First-principles data

Within hybrid DFT (HSE06), Cs$_{3}$YF$_{6}$ in No. 167 is found to have a calculated least direct gap of 8.24 eV.
KAuPb in No. 194 was studied in hybrid DFT (HSE06), where its magnetic moment equals 0.0 μB per atom.
Within DFT (r2SCAN), CsKHgTe$_{2}$ in No. 119 is found to have a density of 5.14 g/cm³ and a cohesive energy of 2.09 eV/atom.
Within DFT (r2SCAN), monoclinic TbPd3Ge4 in C2/m is found to have a formation energy of -0.5 eV per atom.
CrPtSb in No. 198 (no spin) was studied in DFT (r2SCAN), where its shear modulus equals 9 GPa and its Young's modulus equals 27 GPa.
LaAcMo$_{2}$N$_{6}$ in No. 7 was studied in r2SCAN+D4, where its formation energy equals -1.2 eV per atom.
Within hybrid DFT (HSE06), Rb$_{2}$LiAlF$_{6}$ in No. 186 is found to have a calculated band gap of 9.9 eV.
Within DFT (r2SCAN), Ac$_{2}$CuGa in No. 225 is found to have a volume of 29 Å³ per atom.
IrTeBr in No. 186 was studied in hybrid DFT (HSE06), where its calculated band gap equals 2.0 eV.
VW3O6 in Pc was studied in r2SCAN+U, where its magnetic moment equals 0.0 μB per atom.
monoclinic Mg2MnWO6 in P21/c was studied in r2SCAN+U, where its volume equals 11 Å³ per atom.
Within r2SCAN+U, Mn3Fe2SiO8 in Imm2 is found to have a magnetic moment of 0.4 μB per atom.
PbTa$_{2}$O$_{6}$ in No. 123 was studied in PBEsol, harmonic, where its lowest optical phonon at Γ (negative if imaginary) by PBEsol equals -43 cm⁻¹, its highest phonon at Γ without the LO shift by PBEsol equals 875 cm⁻¹, its lowest phonon among the waves that double the cell (negative if imaginary) by PBEsol equals -26 cm⁻¹, its most imaginary phonon (negative, or 0 if there is none) by PBEsol equals -43 cm⁻¹ and its top of the phonon spectrum by PBEsol equals 978 cm⁻¹.
Cs2NiAuO4 in P-1 was studied in r2SCAN+U (remark: the magnetic order is undecided), where its largest atomic moment equals 0.82 μB, its magnetisation equals 0.06 T and its lead of parallel spins over the best other order equals 0.0 meV per magnetic atom.
Within DFT (r2SCAN), SrMgSbF in No. 129 is found to have an electronic permittivity by r2SCAN of 6.36.
HgB$_{2}$O$_{3}$F$_{2}$ in No. 8 was studied in r2SCAN+rVV10, where its density equals 6.26 g/cm³ and its cohesive energy equals 5.20 eV/atom.